At the r²SCAN+rVV10 level, the band of the O-H stretch of OH bonded to Hf and Zr (one mode per cell) at the reacting site after the step Hf-O-H* + Zr(NMe2)4 → Hf-O-Zr(NMe2)3* + HNMe2 (earlier: HfCl4 binds at O-H and loses Cl as HCl, then H2O replaces the grafted group's Cl with OH, releasing HCl (three times)) on (101) surface of α-cristobalite SiO2 with 4.9 Q³ silanols/nm² (lateral cell size 1.6 nm²) (remark: the product may have lower forms) shows an average length of the stretching bonds of 0.960 Å and a longitudinal Cartesian force constant between the bonded atoms of 50.5 eV/Å².